Task: estimate the GGA-PBEsol result for rorisite (CaClF) (-3% (001) biaxial strain).
Answer: calculated band gap 5.46 eV

In the lab, Ti3Pt (Pm-3n) shows a band gap of 0 eV (A15, a metal, no gap).
Task: estimate the WC result for cubic Ti-Pt compound Ti₃Pt (Pm3̄n).
Answer: calculated band gap 0.00 eV